InAl7N8 [Cm], S_N, ordered-alloy cell, site 2a, Al coordination number 4, mean distance to these Al atoms 1.94 Å, with elemental reference states as the atomic chemical potentials; HSE06 hybrid DFT (remark: not checked against measurements); ΔHf (EF = E_VBM + Eg/2): 0.65 eV; stable charge state q at midgap EF: 1 e; energy of formation for net charge +1 with the electron chemical potential at the VBM: -1.62 eV
bare (111) face of copper, reaction HfCp(NMe2)3 → C11H22HfN3* + H* (by C-H scission; HfCp(NMe2)3 = (cyclopentadienyl)tris(dimethylamido)hafnium) at a full inhibitor layer of ethanethiol (bound by EtSH → C2H5S* + ½ H2; 6.1 per nm²), less one molecule per cell,, at a gas pressure of 10 Pa, in a 1.48 nm² simulation cell; transition-state theory on optB88-vdW//r2SCAN+rVV10 (remark: not checked against measurements; the inhibitors move aside, over an unknown barrier; with estimated vibrations); Arrhenius parameter Ea for the rate constant from the adsorbed state at 250 °C: 1.58 eV; common logarithm of the forward reaction rate coefficient (per second, from the adsorbed state) at 250 °C: -2.5; base-10 logarithm of the reactive sticking coefficient, 250 °C: -13.2
w-aluminium nitride, B_Al–C_N complex, charge state -1; r2SCAN meta-GGA; Bader charge of one N atom 2.1 Å from the defect center: -2.33 e; average Bader charge of 2 N atoms 2.2 Å from the defect center: -2.31 e; average Bader charge of 3 Al atoms 2.4 Å from the defect center: 2.36 e; Bader charge of one Al atom 2.8 Å from the defect center: 2.40 e; Bader charge of one N atom 3.0 Å from the defect center: -2.40 e; average Bader charge of 2 Al atoms 3.1 Å from the defect center: 2.39 e
gas-phase dissociation AlCl(NHtBu)⁻ → AlCl + NHtBu⁻; ωB97M-V//ωB97X-D3(BJ) (remark: not checked against measurements); D(0 K): 3.12 eV
surface V_Si on OsSi(111) (CsCl prototype, Si termination), lowest-energy termination, no surface reconstruction; r2SCAN + transition-state theory with r2SCAN vibrations (remark: this method missed its lab check on pure metals' adatoms; this ideal face wouldn't be stable in equilibrium; uses lower magnetic states in which it wasn't relaxed); log10 D_defect (cm²/s) at 300 °C: -4.5; log10 of the surface-layer thickness–diffusivity product for mass transport (δD, cm^3 s^-1), 100 °C, at exact stoichiometry: -40.5; log10 of the surface-layer thickness–diffusivity product for mass transport (δD, cm^3 s^-1), 300 °C, at exact stoichiometry: -29.6; log10 of the surface-layer thickness–diffusivity product for mass transport (δD, cm^3 s^-1), 400 °C, at exact stoichiometry: -26.6
MgIn [P4/mmm], relaxed using the r2SCAN functional; PBEsol + Boltzmann transport with a constant mean free path (remark: the same calculation in r2SCAN missed its lab check; the mean Hall coefficient's sign depends on the scattering that is assumed); ordinary Hall coefficient R0 at 295 K in a weak field parallel to a (negative for electron-like carriers): -0.350 ×10⁻¹⁰ m³/C; RH (ordinary, B → 0, B ∥ c, T = 295 K, negative if electron-like): -0.101 ×10⁻¹⁰ m³/C; directional mean of the ordinary Hall coefficient for ωcτ ≪ 1 at 295 K (RH < 0 for electrons): -0.267 ×10⁻¹⁰ m³/C
gas-phase ion-pair formation e⁻ + RuMeCl → RuMe⁺ + Cl⁻ + e⁻; r2SCAN-D4//ωB97X-D3(BJ) (remark: not checked against measurements; a ground state's spin is unsure); 0 K thermochemical limit for the reaction: 7.71 eV
t-HfO2 (112) slab in vacuum (P42/nmc, 8 cation layers), planes indexed using lattice constants 3.6, 3.6, 5.2 Å, after adsorption of 3 HF on each face of the 36 Å² cell; r2SCAN+rVV10 (remark: not checked against measurements; it may have no barrier to the lower form; only metastable); deviation of the cation interplanar spacing d_1,2 from its bulk value (planes indexed from the surface, averaged over the two film surfaces): -5.2 %; deviation of the cation interplanar spacing d_2,3 from its bulk value (planes indexed from the surface, averaged over the two film surfaces): 6.3 %; deviation of the cation interplanar spacing d_3,4 from its bulk value (planes indexed from the surface, averaged over the two film surfaces): -0.4 %; deviation of the cation interplanar spacing d_4,5 from its bulk value (planes indexed from the surface, averaged over the two film surfaces): 2.1 %
product complex of the vapor-phase ligand redistribution IrF6 + Zn(C2H5)2 → Ir(C2H5)F5 + Zn(C2H5)F, spin multiplicity 4; ωB97M-V//ωB97X-D3(BJ) (remark: not checked against measurements; strong spin-orbit coupling is left out); ΔH_298 with respect to the isolated reactants: -382.9 kJ mol⁻¹
Cl⁻ formation from gaseous HfFCl by electron-induced ion-pair dissociation, leaving HfF⁺; CCSD(T)//ωB97X-D3(BJ) (remark: not checked against measurements; spin-contaminated); 0 K thermochemical limit for the reaction: 8.67 eV
PbTaS2 [P63/mmc], relaxed using the r2SCAN functional; r2SCAN + SOC + Boltzmann transport with a constant mean free path (remark: the same calculation in r2SCAN missed its lab check; may not be converged; so anisotropic that a polycrystal's value can lie far from the mean); apparent carrier concentration from the magnitude of the mean Hall coefficient at 295 K: 1.11 ×10²² cm⁻³; μH/λ at 295 K (mean free path λ in nm): 2.66 cm²/(V s)
F-Si(100) surface (2×1, 1 F on each dimer atom), etch step (*Ge)2(*GeF)SiF + HF(g) → (*Ge)(*GeF)SiF2 + *GeH (HF breaking the Si-Ge back bond; Ge in place of three of the site's Si neighbours), simulation cell of 1.18 nm²; r2SCAN+rVV10 (remark: its k-points omit Γ, so the gap may be too wide); pre-reaction highest occupied energy level of the slab with respect to vacuum: -6.84 eV; lowest unoccupied level of the slab relative to the vacuum level before reaction: -5.39 eV
gas-phase reaction [InEt]2 → 2 InEt; a collision-limit estimate on CCSD(T)//PBE0-D3(BJ) (remark: not checked against measurements; at the collision or kT/h limit); upper limit of log10 k∞ (k∞ in s⁻¹) at 200 °C: 13.0; upper limit of log10 k∞ (k∞ in s⁻¹) at 300 °C: 13.1
free pair of neutral nickel and iodine atoms, lowest electronic state found, head-on collision, vs. center-of-mass energy; scalar-relativistic LDA (remark: not checked against measurements); internuclear separation at closest approach for E = 1000 eV: 0.628 Å; internuclear separation at closest approach for E = 3000 eV: 0.4523 Å
HF-induced splitting of Ga(OH)F(H2O)-OGa(OH)2(H2O) (Ga2O3 model cluster) at its Ga–O bond with H3O⁺ as co-reactant under aqueous conditions, microsolvated by 3 additional H2O, c(preassociated etchant) = 1 mol/L, entering ligand first adds to the metal center; B3LYP-D4/C-PCM (remark: this method missed its lab check; the metal has fewer neighbors than in many solids, so may react far more easily than its film; the metal may hold too few waters; ωB97M-V's barriers on metals are below measured ones; forms with a further bridge, which can be much lower, were left out); Gibbs free energy increase at 25 °C between the two points that define the ωB97M-V barrier: 37.8 kJ mol⁻¹
adsorbed atomic Mo on the Mo(111) surface (bcc phase), surface reconstruction not considered; r2SCAN meta-GGA (remark: this method missed its lab check; this ideal face wouldn't be stable in equilibrium); migration barrier: 2.14 eV
the gas-phase dissociative ionization e⁻ + InCl(NMe2) → In(NMe2) + Cl⁺ + 2 e⁻; CCSD(T)//ωB97X-D3(BJ) (remark: not checked against measurements); 0 K thermochemical limit for the reaction: 15.22 eV
SiO2 on the polar planes of SiC (4H polytype, model 4), C atom (bonded to 3 Si at 1.79 to 1.80 Å; 2.0 Å from the defect's centre; 3.1 Å into the 4H-SiC from the interface at the C face (000-1) of 4H-SiC) at a Si vacancy (charge -2; spin moment 2 μB; 3.9 Å into the 4H-SiC from the interface at the C face (000-1) of 4H-SiC) in a stack; PBEsol ΔSCF on HSE06 geometries (remark: atoms' shifts narrowly missed their lab check; one small model of the interface); carbon 1s chemical shift excluding final-state screening, referred to the average photoemission line inside the defect-free SiC (4H polytype): -1.65 eV; core-hole screening component of the carbon 1s XPS shift from the mean peak position inside the 4H-SiC without the defect: -0.61 eV
tetragonal BaTiO3(001) film (space group P4mm) between two short-circuited RuO2-terminated SrRuO3(001) electrodes, 17 cation planes thick, ending in BaO, cubic perovskite SrRuO3 strained to fit the film, abrupt single-domain model, with Sr in place of all the outermost cations at its top interface, at the top electrode; LDA on r2SCAN+rVV10 geometries (remark: the same calculation in r2SCAN+rVV10 missed its lab check; sensitive to spin; a band edge may be pinned at the Fermi level; includes any change in the interface's bonding); change in electron Schottky barrier height on polarization reversal (P away from minus toward the electrode): 0.72 eV
H2 on Si-terminated C54-TiSi2(111); rev-vdW-DF2; change in zero-point energy upon adsorption: 0.03 eV; adsorbate net charge from Bader charge analysis: -0.01 e; adsorbate-induced work function change, one adsorbate per 1.36 nm²: 0.00 eV; highest adsorbate normal-mode frequency (harmonic approximation): 4270 1/cm
*CH2CO + *O → *CHCO + *OH on W(110); harmonic transition-state theory on r2SCAN+rVV10//rev-vdW-DF2 (remark: the same calculation in rev-vdW-DF2 missed its lab check on barriers); log10 of the site-normalized forward rate constant in s⁻¹ at unit coverages, 200 °C: -1.9; log10 of the site-normalized forward rate constant in s⁻¹ at unit coverages, 300 °C: 0.8; log10 of the site-normalized forward rate constant in s⁻¹ at unit coverages, 400 °C: 2.7; base-10 logarithm of the per-site reverse rate constant in s⁻¹ at 300 °C and unit coverages: 5.0
the transition state of the gas-phase reaction HfCl4 + cyclo[OSiH2OSiH2OSiH2] → Hf(OSiH2OSiH2OSiH2Cl)Cl3, singlet path; second reactant: a molecular model of a siloxane ring of three Si; surface modeled: silica; ωB97X-D3(BJ); Si-Cl distance (forming bond): 2.29 Å; Mayer bond order of the forming Si-Cl bond: 0.69
hexagonal ZnO (P63mc) in which Ti substitutes for 2.08% of the Zn (dopant concentration 8.8×10²⁰ cm⁻³), neutral dopants in a periodic supercell, undoped r2SCAN lattice parameters, without SOC; r2SCAN meta-GGA (remark: not checked against measurements); εF − εc for rigid undoped-host bands at matched electron concentration: 1.471 eV; DOS at the Fermi level in the rigid-band approximation (undoped host, same electron density): 2.6e+21 per eV per cm³
substitutional Al on the W site in the W(110)/amorphous Al2O3/W(110) stack with 6.2 extra O atoms per nm², in the interfacial atomic layer of the electrode at interface 1, 2 O and 6 W nearest neighbours, areal density 8.8×10¹³ cm⁻²; r2SCAN meta-GGA (remark: one site in one model; includes a wider rearrangement of the stack; not checked against measurements); formation energy at the electrode's Fermi level (against fcc Al and bcc W): -0.80 eV
amorphous In-Zn oxide (In:Zn = 1:5), O atom (bonded to 4 Zn at 1.89 to 2.02 Å), defect-free, quenched sample 2; HSE06 on r2SCAN geometries (remark: such values missed their lab check; a learned potential made the glass); ¹⁷O quadrupole coupling C_Q (eQV_zz/h): -1.52 MHz
O-vacancy defect near the interface of an amorphous Al2O3 film on amorphous In3GaZn2O8, 5.2 Å into the amorphous Al2O3 from interface 1, total charge +2, reaction: H in the O vacancy + H on a nearby anion → the vacancy + H2; HSE06 hybrid DFT (remark: one path at one site in one model; an end point may not be fully relaxed; may include a change elsewhere in the stack; the path dips below its start; not checked against measurements); Ea (forward): 2.11 eV; energy change of the reaction (products minus reactants): 1.01 eV
the transition state of the gas-phase abstraction WBr5 + CH3 → WBr4 + CH3Br, triplet path; ωB97X-D3(BJ); W-Br distance (breaking bond): 2.43 Å; Mayer bond order of the scissile tungsten–bromine bond: 1.11; C-Br distance (forming bond): 2.84 Å; Mayer bond order of the forming C-Br bond: 0.14
organosilica glass (SiCOH) with equimolar CH3 and Si (model composition Si22C22O33H66), reaction Si-O + H2 → Si-H + H-O of one molecule with one Si-O bond, single site chosen for a low-energy transition state: bond length 1.64 Å, Si under attack with 2 O and 2 C neighbors, departing O with 2 Si neighbors and a bond angle of 137°; rev-vdW-DF2 on r2SCAN+rVV10 geometries (remark: barely checked against measurements; the glass is a bond-switching model; probably about 0.2 eV too low, to judge by coupled cluster on molecules); energy of the transition state with respect to the separated reactants (free molecule and glass): 2.38 eV; ETS − E(lowest state of the molecule beside the bond): 2.40 eV
amorphous In-Ga oxide (In:Ga = 1:1), Ga atom (neighbours O at 1.81, 1.81 and 1.83 Å; nearest metal Ga at 3.04 Å; 1.98 Å from the defect) with the most spin in its sphere at an O vacancy (charge +1; the missing O was bonded to 2 In and 1 Ga; nearest metals Ga at 2.0 Å, In at 2.1 Å, In at 2.2 Å, Ga at 3.7 Å and In at 3.7 Å); HSE06 on r2SCAN geometries (remark: not checked against measurements; a learned potential made the glass; this method's Ga and In couplings were 30 to 70% too small in two measured radicals; the isotropic part lacks core polarization; this form is never the stable one in HSE06); ⁶⁹Ga Fermi-contact hyperfine constant: 686 MHz; ⁶⁹Ga principal hyperfine coupling (smallest in magnitude): 649 MHz; intermediate-magnitude ⁶⁹Ga A-tensor principal component: 651 MHz; principal ⁶⁹Ga hyperfine coupling constant of largest magnitude: 760 MHz
I2 adsorbed on Si-terminated NiSi2(111); detailed balance with unit sticking on rev-vdW-DF2 (remark: this method missed its lab check on binding energies); log10 of the desorption rate constant in s⁻¹ at 200 °C: 5.8; log10 of the desorption rate constant in s⁻¹ at 300 °C: 7.4; log10 of the desorption rate constant in s⁻¹ at 400 °C: 8.5
Pd5InSe [P4/mmm], relaxed using the r2SCAN functional; r2SCAN + Boltzmann transport with a constant mean free path (remark: not checked against measurements); relative resistivity change in a transverse magnetic field (orbital effect, averaged over three axes, B times mean free path of 100 T nm): 1.4 %; relative resistivity change in a transverse magnetic field (orbital effect, averaged over three axes, B times mean free path of 1000 T nm): 40 %; three-axis-averaged longitudinal orbital magnetoresistance at Bλ = 100 T·nm: 0.77 %; three-axis-averaged longitudinal orbital magnetoresistance at Bλ = 1000 T·nm: 17 %
Si:ZrO2, tetragonal P42/nmc, 6.25% cation-site substitution, dopants ordered into adjacent cation planes in turn perpendicular to the polar-phase b axis, Zr30Si2O64 cell at its equilibrium lattice parameters; r2SCAN+rVV10; density ρ: 5.981 g/cm³; effective polar phonon frequency: 249 1/cm